Task: estimate the PET-MAD-S 1.6 (machine-learned potential) result for K4Ta3NbS12 [R3m] (remark: doubtful: the cell and its end members may not have kept one structure).
Answer: alloy formation enthalpy from the R3m parent compounds KNbS3 and KTaS3 0.307 meV per atom

Task: estimate the PET-MAD-S 1.6 (machine-learned potential) result for K4TaNb3S12 [R3m] (remark: doubtful: the cell and its end members may not have kept one structure).
Answer: alloy formation enthalpy from the R3m parent compounds KNbS3 and KTaS3 0.212 meV per atom